DFT results

Q: What does r2SCAN give for TiPtAg in P2/m (remark: doubtful: it includes the strain energy of another functional's geometry)?
A: The mixing energy relative to Pt2Ag and Ti2Ag in the Cmmm structure is -387.4 meV per atom.